{"compound": "SrPd2Al", "space_group": "Pmmn", "method": "LDA", "remark": "doubtful: it includes the strain energy of another functional's geometry", "ΔEf [eV per atom]": -0.7}
{"compound": "Mg2YAu", "space_group": "Cmcm", "method": "PBEsol", "ΔEf [eV per atom]": -0.5}
{"compound": "CdHg2STe2", "space_group": "Imm2", "method": "PET-OMat-S (machine-learned potential)", "ΔEf [eV per atom]": -0.3}
{"compound": "Cu2Sn2As3Sb", "space_group": "C2", "method": "HSE06", "remark": "doubtful: it includes the strain energy of another functional's geometry", "ΔEf [eV per atom]": 0.0}
{"compound": "TaV3Fe4P4", "space_group": "Pm", "method": "optB86b-vdW", "remark": "doubtful: it includes the strain energy of another functional's geometry", "ΔEf [eV per atom]": -0.9}
{"compound": "HfZrAs2S2", "space_group": "Imm2", "method": "r2SCAN", "ΔEf [eV per atom]": -1.4}
{"compound": "BiGaO3", "space_group": "P21/c", "method": "mBEEF", "remark": "doubtful: it includes the strain energy of another functional's geometry", "ΔEf [eV per atom]": -1.6}
{"compound": "Y4BS3", "space_group": "Cmmm", "method": "r2SCAN", "ΔEf [eV per atom]": -1.9}
{"compound": "HfSc5Ru4Ni2", "space_group": "I4/mmm", "method": "PBEsol", "ΔEf [eV per atom]": -0.6}
{"compound": "ordered MnSi1.5Ge0.5", "space_group": "Amm2", "method": "LDA", "ΔEf [eV per atom]": -0.3}
{"compound": "Cd2Zn2S3Te", "space_group": "R3m", "method": "GAM", "remark": "doubtful: it includes the strain energy of another functional's geometry", "ΔEf [eV per atom]": -0.4}
{"compound": "CaVCrB6", "space_group": "Imm2", "method": "MACE-MPA-0 (machine-learned potential)", "ΔEf [eV per atom]": -0.5}
{"compound": "AgInBi", "space_group": "Immm", "method": "r2SCAN+D4", "ΔEf [eV per atom]": 0.1}
{"compound": "SrCaSnO4", "space_group": "Cmcm", "method": "PBEsol", "ΔEf [eV per atom]": -2.5}
{"compound": "Sc5Se4S", "space_group": "Immm", "method": "PBEsol", "ΔEf [eV per atom]": -1.7}
{"compound": "Ca2MgV2O8", "space_group": "R-3m", "method": "HSE06", "ΔEf [eV per atom]": -2.8}